With r2SCAN+rVV10, we obtain for Ba₁₂Ga₃AlTe₂O₂₄ [No. 38] a bulk modulus of 90 GPa.
With r²SCAN, we obtain for Ba8Sr8Ca7GdBiMo7O48 [P1] (remark: the magnetic order is undecided) a largest atomic moment of 6.83 μB, a magnetisation of 0.07 T and a lead of parallel spins over the best other order of 0.0 meV per magnetic atom.